Calculated properties

* amorphous multicomponent oxide with In, Ga and Zn cations in a mole ratio of 2:1:3, O atom (bonded to 2 In, 1 Ga and 1 Zn at 1.98 to 2.30 Å), defect-free, quenched sample 3: r2SCAN with semicore states (remark: such values missed their lab check; a learned potential made the glass) nuclear quadrupole coupling constant C_Q of ¹⁷O -2.62 MHz
* bilayer of H-WSTe (S-W-Te from the bottom) sliding from AbA BcB to AbA CaC stacking, sites lettered from the bottom, anions in capitals: rev-vdW-DF2 (remark: not checked against measurements) lattice constant a (taken from the isolated layer and kept fixed) 3.346 angstrom
* the aqueous cleavage of the Ge-F bond of Ge(OH)3-F by HF2⁻, 3 further explicit waters, etchant at 1 mol/L, associative path: ωB97M-V/SMD//B3LYP-D4 (remark: this method missed its lab check; the change with temperature is unreliable) Gibbs free energy barrier at 80 °C (largest rise from the reactants or any preceding minimum) 26.4 kJ/mol, log10 of the Eyring rate constant per bond (s⁻¹) at 80 °C and 1 M etchant 9.0
* Si0.5Ge0.5(100) with coadsorbed OH (on every dimer Si) and H (on every dimer Ge) in an alternating-side pattern along the row, etch step (*GeH)(*Si)2Si(OH) + HF(g) + H2O(g) → (*Si)2SiF(OH) + *GeH2 + H2O(g) (HF breaking the Si-Ge dimer bond, with H2O as the proton's relay), at the Si that starts bonded to O at 1.66, Si at 2.35, Si at 2.36 and Ge at 2.47 Å, whose 2.47 Å bond breaks, 1.22 nm² cell: transition-state theory on HSE06-D3(BJ)//r2SCAN+rVV10 with a ωB97M-V cluster correction (remark: r2SCAN+rVV10 missed its lab check on barriers; one random arrangement of the alloy) log10 of the rate constant in s⁻¹ for reaction from the adsorbed state at 25 °C -3.8, log10 of the rate constant in s⁻¹ for reaction from the adsorbed state at 250 °C 2.4, log10 of the rate constant in s⁻¹ for reaction from the adsorbed state at 600 °C 5.6
* amorphous multicomponent oxide with In, Ga and Zn cations in a mole ratio of 10:1:1, In atom (bonded to 6 O; 3.75 Å from the defect) at an O vacancy (charge +2; the missing O was bonded to 3 In and 1 Zn; nearest metals In at 2.0 Å, Zn at 2.2 Å, In at 2.2 Å, In at 2.9 Å and Zn at 3.1 Å): LAK on r2SCAN geometries (remark: such values missed their lab check, which had only other elements; a learned potential made the glass; includes a lasting rearrangement of the glass) C_Q(¹¹⁵In) -421 MHz
* the gas-phase dissociation VCpF⁻ → VCp + F⁻: ωB97M-V//ωB97X-D3(BJ) (remark: not checked against measurements; a ground state's spin is unsure; the ion is at best metastable; a dipole-bound anion wouldn't show in this basis) fragmentation energy at 0 K 3.24 eV
* Sr4Ti3O10:La,Sc (RP structure, 1 La_Sr and 1 Sc_Ti per 2 f.u.), lowest arrangement found, stress-free, space group P1, the ideal Ruddlesden-Popper cell's axes a ≤ b, single domain at 0 K and fixed strain: r2SCAN+rVV10 with PBEsol's Born charges and ε∞ (remark: this method missed its lab check; the Ruddlesden-Popper cell can't hold tilts that may lower it; the cell is polar, so this may be a frozen ferroelectric's response) effective dielectric constant along the a axis over a ±1 MV/cm field range 109, ΔP_a at E = 1 MV/cm (stiffer polarity) 9.26 μC/cm², energy-storage density W at E = 1 MV/cm (E ∥ a, stiffer sense) 4.14 J/cm³, polarization change ΔP along a under 1 MV/cm applied in the dielectrically softer sense 9.81 μC/cm², volumetric energy density on charging to 1 MV cm⁻¹ in the dielectrically softer sense along a 4.48 J/cm³
* CH3N(CH3)CH2CH2NCH3 adsorbed on Al-terminated Ni2Al3(10-11): RPBE//rev-vdW-DF2 (remark: the same calculation in rev-vdW-DF2 missed its lab check) energy of formation from CH4(g), NH3(g) and H2(g) 5.23 eV
* amorphous multicomponent oxide with In, Ga and Zn cations in a mole ratio of 2:3:1, Ga atom (neighbours O at 1.78, 1.85, 1.89 and 1.89 Å; nearest metal In at 3.09 Å; 2.41 Å from the defect) at an O vacancy (charge +1; the missing O was bonded to 1 In and 2 Ga; nearest metals In at 1.4 Å, Ga at 2.0 Å, Ga at 2.4 Å, In at 3.3 Å and Zn at 3.5 Å): HSE06 on r2SCAN geometries (remark: a learned potential made the glass; this form is never the stable one in HSE06) s-orbital spin population in the atom's PAW sphere -0.001 electrons, p-projected spin density integrated over the atomic PAW sphere -0.002 electrons, l = 2 spin population in the atom's PAW augmentation sphere 0.000 electrons
* amorphous multicomponent oxide with In, Ga and Zn cations in a mole ratio of 1:3:2, O atom (bonded to 1 Ga and 2 Zn; 3.47 Å from the defect) at interstitial H (charge -1; as a hydroxyl; nearest metals Zn at 2.4 Å, Ga at 2.4 Å, In at 2.7 Å, Zn at 2.8 Å and Zn at 2.8 Å): DFT-r2SCAN (remark: not checked against measurements; a learned potential made the glass; metals trap two of the electrons, and in HSE06 such forms are almost never as stable as charge +1; without the cell's charged background, about 0.2 eV higher per unit of positive charge; with the core hole its sign may differ) initial-state contribution to the O 1s binding energy shift from the average over O atoms in the defect-free film 0.39 eV, change in the atom's initial-state O 1s binding energy on introducing the defect 0.10 eV
* amorphous Ga-Zn oxide (Ga:Zn = 1:2), Zn atom (bonded to 4 O; 2.57 Å from the defect) at interstitial H (charge -1; as a hydroxyl; nearest metals Zn at 2.5 Å, Zn at 2.6 Å, Ga at 2.7 Å, Zn at 2.7 Å and Ga at 2.7 Å): DFT-r2SCAN (remark: not checked against measurements; a learned potential made the glass; metals trap two of the electrons, and in HSE06 such forms are almost never as stable as charge +1; includes a lasting rearrangement of the glass; without the cell's charged background, about 0.2 eV higher per unit of positive charge; with the core hole its sign may differ) initial-state contribution to the Zn 1s binding energy shift from the average over Zn atoms in the defect-free film 0.30 eV, change in the atom's initial-state Zn 1s binding energy on introducing the defect 0.26 eV
* reaction SiH3Cl* → SiH3* + Cl* on Si-terminated MnP-type RhSi(011) (axes b < a < c) precovered with 8.8 Cl per nm², 1.58 nm² cell: r2SCAN+rVV10//rev-vdW-DF2 (remark: not checked against measurements) reaction energy for separately adsorbed reactants and products -0.41 eV
* GaN (P63mc) with Hf on 2.78% of the Ga sites (1.2×10²¹ cm⁻³), periodic array of neutral dopants, at the undoped r2SCAN lattice, no spin-orbit coupling: TASK on r2SCAN geometries (remark: not checked against measurements) free electrons per dopant 1
* pentatungsten trisilicide [I4/mcm], W5Si3-type structure, in shear on (110) along [1-11], other stresses relaxed: DFT-r2SCAN interatomic distance of the most elongated W-Si neighbor pair at 0% applied shear strain 2.583 angstrom, interatomic distance of the most elongated W-Si neighbor pair at 1.4% applied shear strain 2.598 angstrom, interatomic distance of the most elongated W-Si neighbor pair at 3.5% applied shear strain 2.621 angstrom, interatomic distance of the most elongated W-Si neighbor pair at 7% applied shear strain 2.669 angstrom, interatomic distance of the most elongated W-Si neighbor pair at 10.5% applied shear strain 2.731 angstrom, interatomic distance of the most elongated W-Si neighbor pair at 14% applied shear strain 2.809 angstrom
* amorphous In-Zn oxide (In:Zn = 2:1), O atom (bonded to 4 In; 2.59 Å from the defect) at an O vacancy (charge 0; the missing O was bonded to 3 In and 1 Zn; nearest metals In at 1.6 Å, Zn at 1.8 Å, In at 2.0 Å, In at 2.9 Å and In at 3.7 Å): LAK on r2SCAN geometries (remark: such values missed their lab check; a learned potential made the glass; includes a lasting rearrangement of the glass) nuclear quadrupole coupling constant C_Q of ¹⁷O 2.45 MHz
* amorphous In-Ga oxide (In:Ga = 1:1), O atom (neighbours Ga at 1.82 Å (which has 4 O), Ga at 2.08 Å (4 O), In at 2.15 Å (6 O), In at 2.27 Å (6 O); 2.36 Å from the defect) at an O vacancy (charge 0; the missing O was bonded to 1 In and 2 Ga; nearest metals In at 1.5 Å, Ga at 1.8 Å, Ga at 2.5 Å, Ga at 3.0 Å and Ga at 3.6 Å): LAK on r2SCAN geometries (remark: such values missed their lab check; a learned potential made the glass) nuclear quadrupole coupling constant C_Q of ¹⁷O -3.25 MHz, asymmetry parameter η of the electric field gradient tensor 0.18